DFT results

PET-OMat-S (machine-learned potential) gives Hf<sub>3</sub>TiFe<sub>8</sub> (R3m) an elastic stiffness c44 of 61.67 GPa, a ν<sub>H</sub> of 0.255, a longitudinal sound speed in the polycrystalline material of 4.417 km s⁻¹, an isotropic aggregate V<sub>S</sub> of 2.535 km s⁻¹ and a θ<sub>D</sub> from the mean sound velocity of 350.3 K.

PET-OMat-S (machine-learned potential) predicts that CrMoMn<sub>2</sub>Rh<sub>12</sub> (I4/mmm) has an elastic stiffness c44 of 174.2 GPa, a ν<sub>H</sub> of 0.252, a longitudinal sound speed in the polycrystalline material of 5.947 km s⁻¹, an isotropic aggregate V<sub>S</sub> of 3.423 km s⁻¹ and a θ<sub>D</sub> from the mean sound velocity of 471.1 K.

PET-OMat-S (machine-learned potential) gives WFe<sub>4</sub> (I4/m) an elastic stiffness c44 of 140.4 GPa, a ν<sub>H</sub> of 0.262, a longitudinal sound speed in the polycrystalline material of 4.592 km s⁻¹, an isotropic aggregate V<sub>S</sub> of 2.607 km s⁻¹ and a θ<sub>D</sub> from the mean sound velocity of 381.6 K.

MACE-MPA-0 (machine-learned potential) gives Y2Ni3InGe4 (P-4m2) an elastic stiffness c44 of 44.86 GPa, a ν<sub>H</sub> of 0.319, a longitudinal sound speed in the polycrystalline material of 4.698 km s⁻¹, an isotropic aggregate V<sub>S</sub> of 2.421 km s⁻¹ and a θ<sub>D</sub> from the mean sound velocity of 310.7 K.

HSE gives LiHfRhGe (F-43m) an elastic stiffness c44 of 111.6 GPa, a ν<sub>H</sub> of 0.287, a longitudinal sound speed in the polycrystalline material of 5.047 km s⁻¹, an isotropic aggregate V<sub>S</sub> of 2.758 km s⁻¹ and a θ<sub>D</sub> from the mean sound velocity of 374.3 K.

PET-OMat-S (machine-learned potential) gives TiFePt<sub>2</sub> (I4/mmm) an elastic stiffness c44 of 113.2 GPa, a ν<sub>H</sub> of 0.248, a longitudinal sound speed in the polycrystalline material of 4.532 km s⁻¹, an isotropic aggregate V<sub>S</sub> of 2.624 km s⁻¹ and a θ<sub>D</sub> from the mean sound velocity of 355.7 K.

PET-OMAD-S (machine-learned potential) gives Mg5RhCu (P4/mmm) an elastic stiffness c44 of 35.60 GPa, a ν<sub>H</sub> of 0.300, a longitudinal sound speed in the polycrystalline material of 5.046 km s⁻¹, an isotropic aggregate V<sub>S</sub> of 2.697 km s⁻¹ and a θ<sub>D</sub> from the mean sound velocity of 337.8 K.

PET-OMat-S (machine-learned potential) gives CrNi<sub>6</sub>Sn (P4/mmm) an elastic stiffness c44 of 103.4 GPa, a ν<sub>H</sub> of 0.298, a longitudinal sound speed in the polycrystalline material of 5.597 km s⁻¹, an isotropic aggregate V<sub>S</sub> of 3.002 km s⁻¹ and a θ<sub>D</sub> from the mean sound velocity of 436.1 K.

MACE-MPA-0 (machine-learned potential) gives Co<sub>2</sub>PtAl<sub>4</sub> (R-3m) an elastic stiffness c44 of 81.06 GPa, a ν<sub>H</sub> of 0.278, a longitudinal sound speed in the polycrystalline material of 6.179 km s⁻¹, an isotropic aggregate V<sub>S</sub> of 3.426 km s⁻¹ and a θ<sub>D</sub> from the mean sound velocity of 476.8 K.

PET-OMat-S (machine-learned potential) predicts that LaAlWO6 (P312) has an elastic stiffness c44 of 47.59 GPa, a ν<sub>H</sub> of 0.326, a longitudinal sound speed in the polycrystalline material of 5.833 km s⁻¹, an isotropic aggregate V<sub>S</sub> of 2.961 km s⁻¹ and a θ<sub>D</sub> from the mean sound velocity of 418.1 K.

PET-OMat-S (machine-learned potential) predicts that Sc<sub>4</sub>Pd<sub>2</sub>AgIn (R-3m) has an elastic stiffness c44 of 22.42 GPa, a ν<sub>H</sub> of 0.370, a longitudinal sound speed in the polycrystalline material of 4.344 km s⁻¹, an isotropic aggregate V<sub>S</sub> of 1.971 km s⁻¹ and a θ<sub>D</sub> from the mean sound velocity of 244.5 K.

PET-OMat-S (machine-learned potential) predicts that Mn<sub>2</sub>Fe<sub>3</sub>Ge (P6<sub>3</sub>/mmc) has an elastic stiffness c44 of 28.34 GPa, a ν<sub>H</sub> of 0.390, a longitudinal sound speed in the polycrystalline material of 5.722 km s⁻¹, an isotropic aggregate V<sub>S</sub> of 2.433 km s⁻¹ and a θ<sub>D</sub> from the mean sound velocity of 349.4 K.